Q: What does r²SCAN ΔSCF on r²SCAN+rVV10 geometries give for a surface Ru atom (bonded to 6 Al and 4 Ru, and to C and O of the adsorbate; 0.1 Å above the adsorbate-free surface's top heavy atom; one of 2 alike) beside intact adsorbed Co(CO)3(NO) on bare RuAl(110) surface (surface coverage 1.00 nm⁻²) (remark: its lab check passed, but had no case like this; its calibration, in a metal, may not carry over; at best metastable, as a reacted form is lower)?
A: The binding energy of the Ru 3d5/2 photoemission line (zero at the Fermi level, calibrated using one measured line) is 278.85 eV.

Task: estimate the PBEsol ΔSCF on r²SCAN+rVV10 geometries result for a surface Ru atom (bonded to H, O and 9 Ru, and to Ge of the adsorbate; 1.0 Å below the adsorbate-free surface's top heavy atom) beside reacted GeH4 (split into GeH3 (on Ru) and H (on Ru)) on Ru(0001) slab with an ordered (2×2) overlayer of O adatoms in threefold hcp positions (¼ monolayer) (surface coverage 0.99 nm⁻²) (remark: its lab check passed, but had no case like this; other products may be lower).
Answer: binding energy of the Ru 3d5/2 photoemission line (zero at the Fermi level, calibrated using one measured line) 279.98 eV and Ru 3d5/2 binding energy shift relative to the substrate peak -0.01 eV

Q: What does PBEsol ΔSCF on r²SCAN+rVV10 geometries give for a Ru atom (in C8H8O2Ru; bonded to 6 C, and to O of the surface) of the adsorbed product of the step Ru(chd)(CO)3 → Ru(chd)(CO)2* + CO (chd = 1,3-cyclohexadiene) on α-cristobalite SiO₂ (101) with silanol number αOH = 4.9 nm⁻² (single silanols) (surface coverage 0.61 nm⁻²) (remark: its lab check passed, but had no case like this; its calibration, in a metal, may not carry over; the product may have lower forms; less sure for a transition metal in a compound)?
A: The Ru 3d5/2 XPS peak position on a binding-energy scale zeroed at the adsorbate-free surface's vacuum level and calibrated with one measured line is 286.29 eV.

Task: estimate the RPBE ΔSCF on r²SCAN+rVV10 geometries result for a Ru atom (bonded to 10 C) of gaseous (2,4-dimethylpentadienyl)(ethylcyclopentadienyl)ruthenium (Ru(EtCp)(dmpd)) (molecule in isolation) (remark: its lab check passed, but lacked some of these elements; its calibration, in a metal, may not carry over; less sure for a transition metal in a compound).
Answer: Ru 3d5/2 binding energy (referenced to the vacuum level, calibrated to one measured line) 285.50 eV